{"compound": "ScTiCu4Al2", "space_group": "P4/mmm", "system": "neutral Sc vacancy, 32-atom cell, from the pure elements", "method": "r²SCAN+rVV10", "energy of formation [eV]": 2.9}
{"compound": "orthorhombic ordered Mg0.2Hg0.8Se0.2Te0.8", "space_group": "Imm2, no. 44", "system": "neutral Se-on-Hg antisite defect (SeHg) (site 1 of 4), supercell size: 30 atoms, reference: pure elements", "method": "DFT-LDA", "remark": "doubtful: it includes the strain energy of another functional's geometry", "energy of formation [eV]": 1.8}
{"compound": "orthorhombic ordered Cd0.25Zn0.75S0.75Se0.25", "space_group": "Amm2, no. 38", "system": "neutral Li interstitial (Li_i), supercell size: 32 atoms, reference: pure elements", "method": "DFT (PBEsol)", "energy of formation [eV]": 0.3}
{"compound": "orthorhombic B4 Ir5 Sc2", "space_group": "Fmmm, no. 69", "system": "neutral Ir monovacancy (VIr) (site 2 of 3), supercell size: 33 atoms, reference: pure elements", "method": "DFT (r2SCAN)", "energy of formation [eV]": 2.6}
{"compound": "La3Rh2CuIn3", "space_group": "P31m", "system": "neutral In-on-La antisite, 27-atom cell, from the pure elements", "method": "hybrid DFT (HSE06)", "remark": "doubtful: it includes the strain energy of another functional's geometry", "energy of formation [eV]": 1.6}
{"compound": "rhombohedral In5 Sn1", "space_group": "R32, no. 155", "system": "neutral In monovacancy (VIn) (next to 9 In and 3 Sn), 24-atom host supercell, Sn-rich regime", "method": "hybrid DFT (HSE06)", "remark": "doubtful: it includes the strain energy of another functional's geometry", "energy of formation [eV]": 0.3}
{"compound": "triclinic As1 Au1 Sn1", "space_group": "P1, no. 1", "system": "neutral Sn-on-As antisite defect (SnAs), supercell size: 36 atoms, reference: pure elements", "method": "DFT (r2SCAN)", "energy of formation [eV]": 0.5}
{"compound": "tetragonal Ag1 Ge3 Sr1", "space_group": "I4mm, no. 107", "system": "neutral Sr monovacancy (VSr), supercell size: 25 atoms, reference: pure elements", "method": "DFT (PBEsol)", "energy of formation [eV]": 2.9}
{"compound": "chalcopyrite ZnGeSb2", "system": "neutral Zn monovacancy (VZn), supercell size: 32 atoms, reference: pure elements", "method": "DFT (PBEsol)", "energy of formation [eV]": 1.1}
{"compound": "tetragonal Ga1 Ru5 Zr4", "space_group": "P4/mmm, no. 123", "system": "neutral Ga monovacancy (VGa), supercell size: 40 atoms, reference: pure elements", "method": "DFT (r2SCAN)", "energy of formation [eV]": 3.2}
{"compound": "tetragonal Ru3 Si2 W1", "space_group": "P4/mmm, no. 123", "system": "neutral N interstitial (N_i), supercell size: 24 atoms, reference: pure elements", "method": "hybrid DFT (HSE06)", "remark": "doubtful: it includes the strain energy of another functional's geometry", "energy of formation [eV]": -0.5}
{"compound": "cubic Bi1 Ga1 Zn1", "space_group": "F-43m, no. 216", "system": "neutral H interstitial (H_i), supercell size: 24 atoms, reference: pure elements", "method": "hybrid DFT (HSE06)", "remark": "doubtful: it includes the strain energy of another functional's geometry", "energy of formation [eV]": 1.0}
{"compound": "tetragonal Be1 Cl4 Cu2", "space_group": "I-42m, no. 121", "system": "neutral Cu monovacancy (VCu), supercell size: 35 atoms, reference: pure elements", "method": "OFR2", "remark": "doubtful: it includes the strain energy of another functional's geometry", "energy of formation [eV]": -0.3}
{"compound": "Ti6Ga2O", "space_group": "Fm-3m", "system": "neutral O interstitial, 36-atom cell, from the pure elements", "method": "AM05", "remark": "doubtful: it includes the strain energy of another functional's geometry", "energy of formation [eV]": -3.3}
{"compound": "trigonal Bi4 Sb2 Se1 Te8", "space_group": "P3m1, no. 156", "system": "neutral Se-on-Te antisite defect (SeTe) (site 6 of 8), supercell size: 45 atoms, reference: pure elements", "method": "HSE06+D3(BJ)", "remark": "doubtful: it includes the strain energy of another functional's geometry", "energy of formation [eV]": -0.1}
{"compound": "Sc12GaAl3", "space_group": "P4/mmm", "system": "neutral Sc vacancy (site 3 of 5), 32-atom cell, from the pure elements", "method": "PET-MAD-S 1.6 (machine-learned potential)", "energy of formation [eV]": 1.7}